{"compound": "methyl-terminated amorphous SiO2 with residual OH (2.8 Si-CH3 and 1.4 OH per nm²), a model of SiOCH", "system": "reaction Ru(PhEt)(Et-chd) → Ru(PhEt)* + Et-chd (Ru(PhEt)(Et-chd) = (1-ethyl-1,4-cyclohexadiene)(ethylbenzene)ruthenium) at a full inhibitor layer of bis(dimethylamino)dimethylsilane (bound by SiMe2(NMe2)2 + H* → SiC4H12N* + C2H7N; 0.7 per nm²), surface cell area 1.45 nm², p = 10 Pa", "method": "transition-state theory on optB88-vdW//r²SCAN+rVV10", "remark": "not checked against measurements; a spectator ligand has slipped on or left its metal; no saddle was found; one patch of a glass that a learned potential made; the products lie above the transition state; the slab may have a lower form; with estimated vibrations", "log10(r_net / s⁻¹) per site at 150 °C, competing reactions neglected": -36.4, "log10(r_net / s⁻¹) per site at 250 °C, competing reactions neglected": -29.4, "log10(r_net / s⁻¹) per site at 350 °C, competing reactions neglected": -24.7}